First-principles data

Q: What does r2SCAN+rVV10 give for PbNb$_{2}$S$_{4}$ in R$\bar{3}$m?
A: The density is 5.98 g/cm³, the energy above competing phases is 56 meV/atom, the cohesive energy is 5.27 eV/atom and the states at Fermi level is 0.61 per eV per atom.

Task: estimate the r²SCAN result for K$_{2}$OsO$_{4}$ (potassium osmate(VI)) in I4/mmm (nonmagnetic calculation).
Answer: density 5.54 g/cm³, cohesive energy 4.52 eV/atom and states at Fermi level 1.128 per eV per atom

Task: estimate the r²SCAN result for MgNiSi in P4/nmm.
Answer: density 4.15 g/cm³, energy above competing phases 47 meV/atom, cohesive energy 4.06 eV/atom and states at Fermi level 0.49 per eV per atom

Task: estimate the GGA-PBEsol result for La4Os12Ir3As49 in R-3.
Answer: density 9.38 g/cm³

Q: What does r²SCAN give for B2 VMn?
A: The density is 6.68 g/cm³, the energy above competing phases is -57 meV/atom, the cohesive energy is 4.17 eV/atom and the states at Fermi level is 0.62 per eV per atom.

Task: estimate the r2SCAN+rVV10 result for CsMgHfF7 in Cmcm.
Answer: density 5.25 g/cm³ and cohesive energy 5.43 eV/atom

Task: estimate the r²SCAN result for hexagonal Hf2PbN in P6_3/mmc.
Answer: density 13.92 g/cm³, energy above competing phases 88 meV/atom, cohesive energy 6.03 eV/atom and states at Fermi level 0.42 per eV per atom

Task: estimate the r²SCAN result for UTaC$_{2}$ in R$\bar{3}$m.
Answer: density 14.21 g/cm³, energy above competing phases -78 meV/atom, cohesive energy 7.76 eV/atom and states at Fermi level 0.70 per eV per atom